* LaBe2Al in Cmmm: a learned potential, harmonic, on a structure that the potential relaxed and DFT didn't lowest zone-center optical phonon frequency (MLIP, imaginary shown as negative) 86 cm-1, MLIP highest zone-center phonon frequency without the non-analytical correction 721 cm-1, lowest phonon frequency at cell-doubling wavevectors from a machine-learning potential (negative if imaginary) -44 cm-1, largest imaginary phonon frequency from a machine-learning potential (given as negative, 0 if none) -44 cm-1, phonon ω_max (MLIP) 727 cm-1
* MgCoGa in P4/nmm: r2SCAN (remark: the magnetic order is undecided) magnetization M 0.00 μB per atom
* RbTlIn3Br5 in P1: HSE06 calculated lowest direct bandgap 2.55 eV
* Mg2Os(CN)6 in P-31m: r2SCAN+rVV10 (remark: without LO-TO splitting) maximum zone-center phonon frequency (no LO-TO splitting) 2191 cm-1